Task: estimate the DFT (PBE) result for Ca₂FeNbO₆ in P4/mmm, no. 123.
Answer: DOS within ~0.2 eV of E_F 0.277 states/eV per atom, electron spin polarization in an energy window around E_F -37.31 % and largest atomic spin magnetic moment 3.281 μB

Task: estimate the DFT-LDA result for a 2D sheet of GeSc₂Se₂Te₂ (ε_biax = -0.5% in plane).
Answer: DOS within ~0.2 eV of E_F 0.295 states/eV per atom

Q: What does PBEsol+U give for TiV₃O₆ in R3m, no. 160?
A: The DOS within ~0.2 eV of E_F is 0.388 states/eV per atom, the electron spin polarization in an energy window around E_F is 98.39 % and the largest atomic spin magnetic moment is 1.371 μB.

Q: What does PW91 give for PtNi3Ge4 in Pm (-0.5% biaxial strain in the (100) plane)?
A: The DOS within ~0.2 eV of E_F is 0.350 states/eV per atom.

Q: What does r2SCAN meta-GGA give for BaAlSi in P6̄m2, no. 187?
A: The DOS within ~0.2 eV of E_F is 0.466 states/eV per atom, the Fermi velocity averaged over the Fermi surface is 4.892 10⁵ m/s, the isotropic shear modulus μ (Hill approximation) is 40.48 GPa, the modulus of elasticity (Hill average) is 96.26 GPa, the c11 is 122.3 GPa and the c12 is 31.67 GPa.

Q: What does DFT-LDA give for Zn5S4Se in Immm (remark: doubtful)?
A: The DOS within ~0.2 eV of E_F is 0.181 states/eV per atom.

Task: estimate the MS2 result for Fe₂Co₂PdNi₃ in Pmm2, no. 25 (under +4.5% shear between [100] and [010]).
Answer: DOS within ~0.2 eV of E_F 0.469 states/eV per atom, electron spin polarization in an energy window around E_F -41.18 % and largest atomic spin magnetic moment 3.072 μB

Q: What does PW91 give for Mo2Nb2CN3 in P3m1 (on the lattice of Mo2Ru2CN3)?
A: The DOS within ~0.2 eV of E_F is 0.334 states/eV per atom.

Task: estimate the r2SCAN meta-GGA result for W3Ta3PtAg in Pmmm (-2.25% biaxial strain in the (001) plane, other dimensions held).
Answer: DOS within ~0.2 eV of E_F 0.728 states/eV per atom and mean biaxial stress (tension positive) -14.16 GPa

Q: What does DFT-LDA give for niobium disulphide in P6₃/mmc, no. 194?
A: The DOS within ~0.2 eV of E_F is 0.832 states/eV per atom.

Q: What does DFT (PBEsol) give for MnInAl in Fmmm, no. 69 (-2.4% biaxial strain in (010), no Poisson relaxation)?
A: The DOS within ~0.2 eV of E_F is 0.561 states/eV per atom, the electron spin polarization in an energy window around E_F is -9.05 %, the largest atomic spin magnetic moment is 1.494 μB, the strain energy per atom is 11.02 meV/atom and the mean biaxial stress (tension positive) is -4.341 GPa.

Task: estimate the PW91 result for rhodium metal in Fm3̄m, no. 225.
Answer: DOS within ~0.2 eV of E_F 1.322 states/eV per atom and Fermi velocity averaged over the Fermi surface 6.077 10⁵ m/s

Q: What does DFT (PBE) give for Pt3NiGe2Si2 in Pm (-0.8% biaxial strain in the (010) plane)?
A: The DOS within ~0.2 eV of E_F is 0.290 states/eV per atom, the strain energy per atom is 1.123 meV/atom and the mean biaxial stress (tension positive) is -1.400 GPa.

Task: estimate the PBE+D3(BJ) result for NbSbCl in R3m, no. 160.
Answer: DOS within ~0.2 eV of E_F 0.510 states/eV per atom and Fermi velocity averaged over the Fermi surface 4.320 10⁵ m/s

Task: estimate the SCAN result for La₂TiRuO₆ in P4/mmm, no. 123.
Answer: DOS within ~0.2 eV of E_F 0.257 states/eV per atom

Task: estimate the r²SCAN+rVV10 result for 1T-platinum diselenide (remark: doubtful: it relaxed to a cell whose proportions differ from the given one's by over 8%).
Answer: DOS within ~0.2 eV of E_F 0.103 states/eV per atom

Task: estimate the DFT (PBEsol) result for ZrVSi₂ in Pmc2₁, no. 26 (at the lattice parameters of ZrTiSi₂).
Answer: DOS within ~0.2 eV of E_F 0.728 states/eV per atom

Task: estimate the DFT-LDA result for tantalum mononitride in P6₃/mmc, no. 194 (at the lattice parameters of HfN).
Answer: DOS within ~0.2 eV of E_F 0.257 states/eV per atom

Q: What does DFT (PBEsol) give for Au₂PbPSb in Amm2, no. 38 (uniaxial strain ε = +1.2% along [010])?
A: The DOS within ~0.2 eV of E_F is 0.359 states/eV per atom, the strain energy per atom is 0.803 meV/atom and the σ (uniaxial, tension positive) is 0.812 GPa.

Q: What does DFT-LDA give for WNbS₄ in P6̄m2, no. 187?
A: The DOS within ~0.2 eV of E_F is 0.424 states/eV per atom.

Task: estimate the DFT (PBEsol) result for Na6ZnGa2 in C2/m.
Answer: DOS within ~0.2 eV of E_F 0.387 states/eV per atom

Q: What does DFT (PBE) give for BaCaVO₄ in I4mm, no. 107?
A: The DOS within ~0.2 eV of E_F is 0.362 states/eV per atom, the electron spin polarization in an energy window around E_F is 85.14 % and the largest atomic spin magnetic moment is 0.780 μB.

Q: What does DFT (PBE) give for Au₂GeP₂ in Cmcm, no. 63 (at the lattice parameters of Au₂PbP₂) (remark: doubtful)?
A: The DOS within ~0.2 eV of E_F is 0.319 states/eV per atom.

Q: What does r²SCAN+rVV10 give for CuInBi in I4mm, no. 107 (at the lattice parameters of CuInSn) (remark: doubtful)?
A: The DOS within ~0.2 eV of E_F is 0.387 states/eV per atom and the Fermi velocity averaged over the Fermi surface is 9.779 10⁵ m/s.

Task: estimate the rev-vdW-DF2 result for Cu2Bi2SbNCl2 in R3m (at 1.5 GPa).
Answer: DOS within ~0.2 eV of E_F 0.501 states/eV per atom

Task: estimate the DFT (PBEsol) result for InSbS₄ in Cmmm, no. 65 (remark: doubtful).
Answer: DOS within ~0.2 eV of E_F 0.222 states/eV per atom

Task: estimate the DFT (PBEsol) result for NbSi₃C₂Ge₂ in P3m1, no. 156.
Answer: DOS within ~0.2 eV of E_F 0.274 states/eV per atom

Q: What does DFT (PBE) give for TiWCo₄ in F4̄3m, no. 216?
A: The DOS within ~0.2 eV of E_F is 1.596 states/eV per atom, the electron spin polarization in an energy window around E_F is -15.73 % and the largest atomic spin magnetic moment is 0.413 μB.

Q: What does rev-vdW-DF2 give for SrPd2Si2 in I4/mmm?
A: The DOS within ~0.2 eV of E_F is 0.579 states/eV per atom.

Q: What does PW91+SOC give for LiPd2Zn in Fm-3m?
A: The DOS within ~0.2 eV of E_F is 0.181 states/eV per atom and the Fermi velocity averaged over the Fermi surface is 10.04 10⁵ m/s.

Q: What does DFT (PBE) give for AgCuAl in P3m1 (remark: doubtful: the k-mesh, or the interpolation on it, may be too coarse)?
A: The DOS within ~0.2 eV of E_F is 0.296 states/eV per atom.

Q: What does r2SCAN meta-GGA give for orthorhombic PtSi in Pnma (+1.5% uniaxial strain along [100])?
A: The DOS within ~0.2 eV of E_F is 0.225 states/eV per atom.